Calculated properties

DFT (r2SCAN) run on titanium nitride in Fm-3m, No. 225, periodically ordered alloy containing 1 Cr_Ti per 8 Ti lattice sites, neutral Ti7CrN8 cell of symmetry Fm-3m, in tension along [100], other stresses relaxed (remark: the structure may change to another form before the highest stress; the magnetic moment jumps along the path) finished: transverse strain (perpendicular to the load and to [010], at 7.5% tensile strain) = -1.2 %, transverse strain (perpendicular to the load and to [010], at 10% tensile strain) = -1.6 %, transverse strain (perpendicular to the load and to [010], at 12.5% tensile strain) = -1.9 %, transverse strain (perpendicular to the load and to [010], at 15% tensile strain) = -2.2 %, transverse strain (perpendicular to the load and to [010], at 17.5% tensile strain) = -2.5 %, transverse strain (perpendicular to the load and to [010], at 20% tensile strain) = -2.8 %